First-principles data

Within r2SCAN, Bi_{Nb} (site 1 of 3) in CN₄Nb₃V₂ (P3m1) (1 of 12 replaced) is found to have a DOS within ~0.4 eV of E_F of 0.374 states/eV per atom.
Within PBEsol, Ag_{Ga} in chromium gallium carbide MAX phase (1 of 8 replaced) is found to have a DOS within ~0.4 eV of E_F of 0.861 states/eV per atom.
Within optB88-vdW, Bᵢ⁰ in Al₃Cu₂Sr (Cmcm) (24 atoms per supercell) is found to have a DOS within ~0.4 eV of E_F of 0.326 states/eV per atom.
V_{Pt}⁰ in BBa₂Pt₆Sb (R3̄m) (30 atoms per supercell) was studied in r2SCAN, where its DOS within ~0.4 eV of E_F equals 0.413 states/eV per atom.
Hf₄NO (P2₁/c) was studied in mBEEF, where its DOS within ~0.4 eV of E_F equals 0.429 states/eV per atom.
AlLa (Cmcm) was studied in r²SCAN+SOC, where its DOS within ~0.4 eV of E_F equals 0.602 states/eV per atom.
W_{Sn} (10-fold site) in Pt₂Sn₃ (P6₃/mmc) (x_W = 5.56%) was studied in HSE06, where its DOS within ~0.4 eV of E_F equals 0.294 states/eV per atom.
Mo₅Ta₃ (Im3̄m) was studied in PBEsol, where its DOS within ~0.4 eV of E_F equals 0.555 states/eV per atom, its arithmetic mean of the Voigt and Reuss shear moduli equals 101.0 GPa, its Young's modulus (Voigt–Reuss–Hill average) equals 267.9 GPa, its c11 equals 443.2 GPa, its c12 equals 162.7 GPa and its c44 equals 80.91 GPa.
Within HSE06, I_{Te} in Sn₃Te (P4/mmm) (1 of 8 replaced) is found to have a DOS within ~0.4 eV of E_F of 0.393 states/eV per atom.
Within LDA, P₃SSe₄Y₈ (R3̄m) is found to have a DOS within ~0.4 eV of E_F of 0.351 states/eV per atom.
Within HSE06, V_{Sc}⁰ in AuNi₂Sc (P4/mmm) (32 atoms per supercell) is found to have a DOS within ~0.4 eV of E_F of 0.247 states/eV per atom.
O_{N} (site 2 of 2) in CN₂Ta₂W (P1) (1 of 12 replaced) was studied in PBEsol (remark: doubtful: it relaxed to a cell whose proportions differ from the given one's by over 8%), where its DOS within ~0.4 eV of E_F equals 0.203 states/eV per atom.
Within r²SCAN+D3(BJ), IrO₄Ti (I4₁md) (remark: doubtful: the average over energy may be far from the value at the Fermi level itself, and can even change the other way) is found to have a DOS within ~0.4 eV of E_F of 0.410 states/eV per atom.
Within r2SCAN, V_{Mo}⁰ in Mo₃Ni (Pm3̄n) (32 atoms per supercell) is found to have a DOS within ~0.4 eV of E_F of 1.034 states/eV per atom.
Within vdW-DF-C09, In2B4SbAs5 (Cm) is found to have a DOS within ~0.4 eV of E_F of 0.279 states/eV per atom.
Within r2SCAN, V_{Pd}⁰ in Ge₂IrMg₄Pd (P6̄m2) (32 atoms per supercell) is found to have a DOS within ~0.4 eV of E_F of 0.216 states/eV per atom.
V_{In}⁰ (site 1 of 2) in As₂GaIn₃N₂ (Amm2) (32 atoms per supercell) was studied in r2SCAN, where its DOS within ~0.4 eV of E_F equals 0.279 states/eV per atom.
Within vdW-DF3-opt1, ScSn₂Zr₃ (P4̄m2) is found to have a DOS within ~0.4 eV of E_F of 0.906 states/eV per atom.
Within r2SCAN, In_{Mg} in MgO₄V₂ (I4₁/amd) (1 of 4 replaced) (remark: not the ground state) is found to have a DOS within ~0.4 eV of E_F of 0.360 states/eV per atom, a near-E_F spin polarization of 99.85 %, a total spin magnetic moment of the cell of 17 μ_B and a maximum local spin moment of 1.787 μ_B.
AuCrPd₂ (P4/mmm) was studied in r2SCAN, where its DOS within ~0.4 eV of E_F equals 0.844 states/eV per atom, its near-E_F spin polarization equals 59.22 %, its arithmetic mean of the Voigt and Reuss shear moduli equals 59.72 GPa, its Young's modulus (Voigt–Reuss–Hill average) equals 158.9 GPa, its c11 equals 210.4 GPa and its c12 equals 116.5 GPa.
Pb_{Ag} in AgAl₃Ba₂Zn₄ (P4̄m2) (1 of 4 replaced) was studied in LDA, where its DOS within ~0.4 eV of E_F equals 0.533 states/eV per atom.
Mg_{Zn} in AlZn (P4/mmm) (1 of 16 replaced) was studied in HISS, where its DOS within ~0.4 eV of E_F equals 0.282 states/eV per atom.
Within PBEsol, Mo4InGeC2 (P-6m2) is found to have a DOS within ~0.4 eV of E_F of 0.577 states/eV per atom.
Within HISS, Si_{Rh}⁰ in LaNRhSi (P4/nmm) (32 atoms per supercell) is found to have a DOS within ~0.4 eV of E_F of 0.238 states/eV per atom.
Within r²SCAN+D3(BJ), In_{Sb}⁰ (site 1 of 2) in InSb₄Te₇ (P3̄m1) (36 atoms per supercell) is found to have a DOS within ~0.4 eV of E_F of 0.218 states/eV per atom.
Within r²SCAN+rVV10+SOC, V_{Pd}⁰ (site 2 of 4) in Nb₂Pd₉Sb (P4/mmm) (24 atoms per supercell) is found to have a DOS within ~0.4 eV of E_F of 0.665 states/eV per atom.
Ta substituting for Ti (next to 12 Ti) in Ti4Zn (I4/mmm) (1 in 20) was studied in OFR2, where its DOS within ~0.4 eV of E_F equals 1.206 states/eV per atom.
Within HSE06, Ca_{Ni} in L12 Ni₃Sn (x_Ca = 4.17%) is found to have a DOS within ~0.4 eV of E_F of 0.309 states/eV per atom.
Within WC, CoMg₄ (Pm3̄m) is found to have a DOS within ~0.4 eV of E_F of 0.576 states/eV per atom.
Within r2SCAN, V2TaNbO8 (Cmm2) is found to have a DOS within ~0.4 eV of E_F of 0.162 states/eV per atom, a near-E_F spin polarization of 99.85 % and a maximum local spin moment of 1.823 μ_B.
Li substituting for Al in AlB2 (P6/mmm) (1 in 24) was studied in HSEsol+SOC, where its DOS within ~0.4 eV of E_F equals 0.096 states/eV per atom.
V_{Co}⁰ (site 1 of 4) in Co₈NbTi₃ (Cm) (36 atoms per supercell) was studied in HSE06, where its DOS within ~0.4 eV of E_F equals 0.787 states/eV per atom.